Within r²SCAN, monoclinic NiY4SeS2 (No. 10) is found to have a number of electrons in occupied 3p states per S atom of 4.7 and a mean energy of the filled sulfur 3p states measured from the Fermi level of -4.95 eV.
monoclinic V3Bi2K3O12 (No. 15) was studied in r²SCAN, where its number of electrons in occupied 3p states per K atom equals 6.0, its occupied K 3p band center relative to the valence band maximum equals -11.74 eV, its number of electrons in occupied 6s states per Bi atom equals 1.7, its occupied Bi 6s band center relative to the valence band maximum equals -7.80 eV, its number of electrons in occupied 6p states per Bi atom equals 1.2 and its occupied Bi 6p band center relative to the valence band maximum equals -3.86 eV.
Sc6InAs2Te3 (C2/m) was studied in r²SCAN, where its number of electrons in occupied 5p states per Te atom equals 4.7 and its mean energy of the filled tellurium 5p states measured from the Fermi level equals -4.01 eV.
Within r2SCAN+rVV10, monoclinic C18H30O24Zn3 (No. 5) is found to have a number of electrons in occupied 3d states per Zn atom of 10, an occupied Zn 3d band center relative to the valence band maximum of -3.67 eV, a number of electrons in occupied 1s states per H atom of 0.4, an occupied H 1s band center relative to the valence band maximum of -6.70 eV, a number of electrons in occupied 2p states per C atom of 2.5 and an occupied C 2p band center relative to the valence band maximum of -4.61 eV.
tetragonal SnCoTi10Sb4 (No. 97) was studied in r²SCAN, where its number of electrons in occupied 3d states per Ti atom equals 3.0, its mean energy of the filled titanium 3d states measured from the Fermi level equals -1.39 eV, its number of electrons in occupied 3d states per Co atom equals 7.7, its mean energy of the filled cobalt 3d states measured from the Fermi level equals -2.30 eV, its number of electrons in occupied 5s states per Sn atom equals 1.4 and its mean energy of the filled tin 5s states measured from the Fermi level equals -8.45 eV.
HfZrTi2P2 (I4mm) was studied in r²SCAN, where its number of electrons in occupied 3p states per P atom equals 3.8 and its mean energy of the filled phosphorus 3p states measured from the Fermi level equals -4.46 eV.
Within r²SCAN, La3Co3Sn (P63/m) is found to have a number of electrons in occupied 5d states per La atom of 2.3, a mean energy of the filled lanthanum 5d states measured from the Fermi level of -1.62 eV, a number of electrons in occupied 4f states per La atom of 0.2, a mean energy of the filled lanthanum 4f states measured from the Fermi level of -1.27 eV, a number of electrons in occupied 3d states per Co atom of 7.8 and a mean energy of the filled cobalt 3d states measured from the Fermi level of -2.45 eV.
Within r2SCAN+U+rVV10, tetragonal VTl2Cl5 (No. 123) is found to have a number of electrons in occupied 6s states per Tl atom of 2.0, an occupied Tl 6s band center relative to the valence band maximum of -3.34 eV, a number of electrons in occupied 6p states per Tl atom of 0.7, a number of electrons in occupied 3d states per V atom of 3.4, an occupied V 3d band center relative to the valence band maximum of -1.86 eV and a number of electrons in occupied 3p states per Cl atom of 5.4.